Simulation summary

## rhombohedral Ni3PdO6 (R3, rhombohedral)
r2SCAN+U results
onset of opposite-spin states below the top of the valence band: 0.76 eV
CBM offset between the two spin channels: 1.10 eV

## Ti2NiC (Cmcm)
DFT (r2SCAN) results
unscreened free-electron (Drude) plasma energy: 4.19 eV
smallest principal Drude plasma energy ħω_p: 1.73 eV
lowest-energy plasmon: 11.62 eV
solar absorptance at zero transmittance: 47 %
visible light transmission (VLT) through a 10 nm film: 21 %
hyperbolic bandwidth: 0.07 eV

## rhombohedral La2NiAl6Si4 (R-3m, rhombohedral)
DFT (r2SCAN) results
remark: metallic, and in good metals electrons carry most of the heat
Pugh's ratio B/G: 1.64
longitudinal speed of sound: 6.35 km/s
shear-wave speed c_s: 3.69 km/s
average sound velocity: 4.09 km/s
T_D: 448 K
amorphous limit of the lattice thermal conductivity: 1.0 W/(m K)

## monoclinic NaCaBeF5 (C2/c, monoclinic)
DFT (r2SCAN) results
formation energy relative to the convex hull: 63 meV atom⁻¹
cohesive energy: 5.04 eV/atom
crystal density: 2.56 g/cm3